DFT results

crystal	method	result
1.6 µm of Al2Ga2As3P, doped to 1e15 cm⁻³	diode avalanche simulation with ionisation coefficients from HSE06-matched PBE bands and PBE phonons	breakdown voltage 68.9 V
20 µm thick 2H-C with a doping concentration of 2×10¹⁵ cm⁻³	VASP (PBE)	breakdown voltage 4810 V; peak field at breakdown 3.04 MV/cm; holes' ionisation threshold 6.47 eV
0.6 µm, 1×10¹⁵ cm⁻³ doped GaAs layer	VASP (mBJ)	breakdown voltage 21.4 V; electrons' drift velocity at breakdown 0.498 10⁷ cm/s; field at which holes ionise 10⁴ times per cm 0.341 MV/cm
20 µm of 2H-BP, doped to 2e15 cm⁻³	VASP (PBE)	breakdown voltage 843 V; peak field at breakdown 0.822 MV/cm; field at which electrons ionise 10⁴ times per cm 1.13 MV/cm
3C-AlGa₃N₄ (10 µm thick, doping 7e15 cm⁻³)	VASP (mBJ)	breakdown voltage 2310 V; peak field at breakdown 3.01 MV/cm; log10 of the tunnelling current at breakdown -14.7 A/cm²; electrons' drift velocity at breakdown 0.845 10⁷ cm/s; holes' ionisation threshold 4.74 eV
3C-B₂AsP (20 µm thick, doping 4e15 cm⁻³)	Quantum ESPRESSO (PBE)	breakdown voltage 279 V; field at which electrons ionise 10⁴ times per cm 0.725 MV/cm; holes' ionisation threshold 2.72 eV
1 µm, 1×10¹⁵ cm⁻³ doped In₂AsP layer	VASP (mBJ)	breakdown voltage 38.1 V; log10 of the tunnelling current at breakdown -6.21 A/cm²; electrons' drift velocity at breakdown 0.461 10⁷ cm/s; field at which holes ionise 10⁴ times per cm 0.359 MV/cm
0.8 µm of InP, doped to 1e16 cm⁻³	VASP (PBE)	breakdown voltage 30.1 V; log10 of the tunnelling current at breakdown 2.06 A/cm²; electrons' drift velocity at breakdown 0.613 10⁷ cm/s; field at which holes ionise 10⁴ times per cm 0.300 MV/cm
0.96 µm, 1×10¹⁵ cm⁻³ doped Al₃GaAs₂Sb₂ layer	VASP (mBJ)	breakdown voltage 35.3 V; log10 of the tunnelling current at breakdown -17.8 A/cm²; electrons' ionisation threshold 2.70 eV; electrons' drift velocity at breakdown 0.488 10⁷ cm/s
3C-SiC (10 µm thick, doping 2e15 cm⁻³)	Quantum ESPRESSO (PBE)	breakdown voltage 725 V; peak field at breakdown 0.900 MV/cm; field at which electrons ionise 10⁴ times per cm 1.01 MV/cm
10-µm-thick wurtzite GaInN₂ drift layer doped at 6×10¹⁵ cm⁻³	VASP (PBE)	breakdown voltage 38.5 V; peak field at breakdown 0.297 MV/cm; log10 of the tunnelling current at breakdown 4.10 A/cm²; field at which electrons ionise 10⁴ times per cm 0.146 MV/cm; electrons' drift velocity at breakdown 3.31 10⁷ cm/s
3C-BN (20 µm thick, doping 4e15 cm⁻³)	VASP (mBJ)	breakdown voltage 7080 V; field at which electrons ionise 10⁴ times per cm 7.57 MV/cm; holes' ionisation threshold 7.50 eV
2H-AlGaN₂ layer (20 µm, 1.2e16 cm⁻³ doping)	VASP (mBJ)	breakdown voltage 5850 V; peak field at breakdown 5.41 MV/cm; log10 of the tunnelling current at breakdown -7.06 A/cm²; electrons' drift velocity at breakdown 0.698 10⁷ cm/s
0.96 µm, 1×10¹⁵ cm⁻³ doped Al₃GaAsSb₃ layer	VASP (mBJ)	breakdown voltage 31.8 V; electrons' ionisation threshold 2.72 eV; electrons' drift velocity at breakdown 0.471 10⁷ cm/s
2H-AlN layer (3 µm, 1e16 cm⁻³ doping)	PBE bands corrected to HSE06 with PBE electron-phonon scattering, in energy-diffusion and device equations	breakdown voltage 1940 V; peak field at breakdown 6.74 MV/cm
1.15 µm, 1×10¹⁵ cm⁻³ doped AlGaAsP layer	VASP (PBE)	breakdown voltage 49.4 V; electrons' ionisation threshold 2.73 eV; field at which holes ionise 10⁴ times per cm 0.474 MV/cm
0.92 µm, 1×10¹⁵ cm⁻³ doped GaP layer	VASP (mBJ)	breakdown voltage 50.4 V; electrons' drift velocity at breakdown 0.663 10⁷ cm/s; field at which holes ionise 10⁴ times per cm 0.505 MV/cm
12-µm-thick wurtzite GaN drift layer doped at 5×10¹⁵ cm⁻³	VASP (PBE)	breakdown voltage 1510 V; log10 of the tunnelling current at breakdown -2.51 A/cm²; holes' ionisation threshold 3.05 eV
3C-BN (4 µm thick, doping 4e15 cm⁻³)	VASP (PBE)	breakdown voltage 1540 V; peak field at breakdown 4.05 MV/cm; holes' ionisation threshold 6.45 eV
1.1 µm, 1×10¹⁵ cm⁻³ doped Al₃InP₄ layer	VASP (PBE)	breakdown voltage 66.7 V; electrons' ionisation threshold 2.89 eV; electrons' drift velocity at breakdown 0.686 10⁷ cm/s
3C-GaN (40 µm thick, doping 2e15 cm⁻³)	PBE bands corrected to HSE06 with PBE electron-phonon scattering, in energy-diffusion and device equations	breakdown voltage 2900 V
AlInAs₂ with a dopant density of 5 × 10¹⁶ cm⁻³ over a thickness of 0.5 µm	diode avalanche simulation with ionisation coefficients from HSE06-matched PBE bands and PBE phonons	breakdown voltage 21.8 V
20-µm-thick wurtzite Al₂AsP drift layer doped at 4×10¹⁵ cm⁻³	VASP (PBE)	breakdown voltage 308 V; holes' ionisation threshold 2.66 eV
1.05 µm, 1×10¹⁵ cm⁻³ doped AlGaIn₂As₃P layer	VASP (PBE)	breakdown voltage 33.2 V; log10 of the tunnelling current at breakdown 3.87 A/cm²; electrons' ionisation threshold 2.44 eV; electrons' drift velocity at breakdown 0.524 10⁷ cm/s
5 µm of 2H-AlP, doped to 1e17 cm⁻³	VASP (PBE)	breakdown voltage 30.1 V; peak field at breakdown 1.06 MV/cm; field at which electrons ionise 10⁴ times per cm 0.628 MV/cm; electrons' drift velocity at breakdown 0.817 10⁷ cm/s
1 µm of AlGaAs2, doped to 1e15 cm⁻³	VASP (mBJ)	breakdown voltage 41.8 V; field at which holes ionise 10⁴ times per cm 0.456 MV/cm
Al₂GaInP₄ with a dopant density of 3 × 10¹⁶ cm⁻³ over a thickness of 1.4 µm	diode avalanche simulation with ionisation coefficients from HSE06-matched PBE bands and PBE phonons	breakdown voltage 67.0 V
3C-AlGaN₂ (20 µm thick, doping 5.5e15 cm⁻³)	VASP (mBJ)	breakdown voltage 5140 V; peak field at breakdown 3.70 MV/cm; log10 of the tunnelling current at breakdown -11.4 A/cm²; field at which electrons ionise 10⁴ times per cm 4.12 MV/cm
Ga₃InP₄ with a dopant density of 3 × 10¹⁶ cm⁻³ over a thickness of 1.4 µm	VASP (mBJ)	breakdown voltage 66.9 V; electrons' ionisation threshold 3.24 eV